Simulation summary

PET-OMAD-S (machine-learned potential) gives body-centered cubic V (-1.5% strain applied along the [111] axis) a total energy per atom referenced to zero strain of -0.099 meV atom⁻¹ and a uniaxial stress (+ tensile, − compressive) of 0.110 GPa.

GFN1-xTB (tight binding) predicts that orthorhombic Ti4N3 (Cmmm) (-2.25% strain applied along the [010] axis) has a total energy per atom referenced to zero strain of 2.830 meV atom⁻¹ and a uniaxial stress (+ tensile, − compressive) of -2.987 GPa.

MACE-MPA-0 (machine-learned potential) gives orthorhombic V2MoO8 (Cmm2) (+1% strain applied along the [100] axis) a total energy per atom referenced to zero strain of 0.814 meV atom⁻¹ and a uniaxial stress (+ tensile, − compressive) of 1.868 GPa.

PBEsol predicts that tetragonal GeSi3 (P-4m2) (uniaxial strain ∥ [100]: +2.4%, transverse dimensions constant) has a total energy per atom referenced to zero strain of 6.231 meV atom⁻¹ and a uniaxial stress (+ tensile, − compressive) of 3.957 GPa.